Task: estimate the r2SCAN result for CaIrSn3 (I4mm, tetragonal).
Answer: lattice parameter a 4.773 Å, cell parameter along the c axis 11.04 Å, ρ 7.774 g/cc and average nearest-neighbor distance ⟨d_NN⟩ 2.752 Å

Q: What does PBEsol give for InAu2AsS4 (P1, triclinic) (2 GPa)?
A: The lattice parameter a is 6.239 Å, the cell parameter along the c axis is 6.193 Å, the ρ is 7.106 g/cc, the average nearest-neighbor distance ⟨d_NN⟩ is 2.337 Å, the minimum first-shell coordination distance d_min of As is 2.293 Å and the longest As bond length in the first coordination shell is 2.335 Å.